Simulation summary

At the rev-vdW-DF2 level, W4S3Se5 [P3m1] (-2% biaxial strain in the (0001) plane) shows a harmonic mean of the directional hole effective masses of 1.088 mₑ, a ΔE vs. the undeformed cell of 13.00 meV atom⁻¹ and a mean in-plane stress (negative in compression) of -5.389 GPa.
According to DFT (PBE), SnGe2N4 [Imma] (biaxially strained by -0.75% in the (001) plane) has a harmonic mean of the directional hole effective masses of 0.726 mₑ, a ΔE vs. the undeformed cell of 1.430 meV atom⁻¹ and a mean in-plane stress (negative in compression) of -2.537 GPa.